Simulation summary

With PET-OMat-S (machine-learned potential), we obtain for ordered In0.2Ga0.8As0.4Sb0.6 (space group R3m) (ε_[0001] = -1.5%, uniaxial) an average volume per atom of 28.4 Å^3/atom.

Calculations on Si2Ge3C (space group Imm2) (P = 10 GPa) with DFT-r2SCAN yield a longest C–neighbour distance in the first coordination sphere of 2.062 Å and a relative change in volume ΔV/V0 of -7.825 %.